DFT results

With r²SCAN, we obtain for orthorhombic SrPd5Ge2 in Immm, #71 a calculated density of 8.87 g/cc, an energy relative to competing phases of 4 meV/atom, a crystal binding energy relative to isolated atoms of 4.38 eV/atom and a total DOS at the Fermi energy of 0.41 per eV per atom. With r²SCAN, we obtain for trigonal Ti3CrAl2 in P-3m1, #164 (no spin) a calculated density of 4.54 g/cc, a crystal binding energy relative to isolated atoms of 4.40 eV/atom and a total DOS at the Fermi energy of 0.154 per eV per atom.